DFT results

[HSE12] δ-Ni₂Al₃, under +1.5% shear between [1-100] and [0001]: calculated bandgap energy = 0.00 eV
[HSE06] FeCaSrN₂ (C2/m, no. 12), -2.25% [100] uniaxial strain, lateral dimensions fixed: calculated bandgap energy = 2.09 eV
[HSE06] Ba2Lu2O5 (P4/mmm), at 20 GPa: calculated bandgap energy = 3.47 eV
[r2SCAN+D3(BJ)] Lu2Te3 (R-3m): calculated bandgap energy = 1.27 eV